ScCd5 in Cmmm, orthorhombic | DFT-r2SCAN | shear modulus 26 GPa | Young's modulus 68 GPa
Sb3AsTe6 in R3m, (11-20) surface | DFT-r2SCAN | adsorption energy of whole CH4 in r2SCAN -0.09 eV
HgCd2S3 in Cc, neutral Hg vacancy | DFT-r2SCAN | change of the net moment by a vacancy 0.00 μB
scheelite-type YVO4, neutral Y vacancy (Vac_{Y}), Y-rich | DFT-r2SCAN | formation energy 15.05 eV
Zn5SeS4 in I-4, tetragonal | DFT-HSE06 | volume 20.6 Å³/atom
Sc6GeS5 in C2/m, monoclinic | DFT-HSE06 | computed band gap 0.00 eV
(111) V2TcOs surface in Fm-3m, cubic | DFT-r2SCAN | surface energy 3.19 J/m2
Sb2TeS5 in Pmmn | r2SCAN+rVV10 | formation energy -0.12 eV/atom
C6Te2F12 in P21/c | DFT-r2SCAN | bulk modulus 6 GPa
Ca2ZrTiSi2O10 in P-1, triclinic | DFT-HSE06 | computed least direct gap 5.12 eV | computed band gap with spin-orbit coupling 5.08 eV | density 3.73 g/cm³ | energy above competing phases 10 meV/atom
TiAl3-type Pd3In in I4/mmm | DFT-r2SCAN | formation energy -0.50 eV/atom
SrCu2Al9 in I41/amd, tetragonal | DFT-r2SCAN | mean energy of a set of vacancies 0.45 eV